adsorbate-free Ru (0001) facet, surface Ru atom (bonded to 9 Ru, and to Cl and W of the adsorbate; 0.1 Å above the adsorbate-free surface's top heavy atom) beside reacted WOCl4 (split into Cl3OW (on Ru) and Cl (on Ru)), surface coverage 0.99 nm⁻²
functional: RPBE ΔSCF on r²SCAN+rVV10 geometries
remark: its lab check passed, but had no case like this; other products may be lower
core-level Ru 3d5/2 binding energy (from the Fermi level, calibrated to one measured line): 279.78 eV
core-level Ru 3d5/2 binding-energy shift (relative to the substrate's own line): -0.22 eV

pristine RuAl (110) facet, surface Ru atom (bonded to 6 Al and 4 Ru, and to N and Al of the adsorbate; 0.2 Å above the adsorbate-free surface's top heavy atom; one of 2 alike) beside intact adsorbed Al(NMe2)3, surface coverage 1.00 nm⁻²
functional: r²SCAN ΔSCF on r²SCAN+rVV10 geometries
remark: its lab check passed, but had no case like this; its calibration, in a metal, may not carry over
core-level Ru 3d5/2 binding energy (from the Fermi level, calibrated to one measured line): 278.95 eV